DFT results

Q: What does DFT (r2SCAN) give for AgAl4Si in I41/amd?
A: The density of states within about 0.4 eV of the Fermi energy is 0.290 states/eV per atom.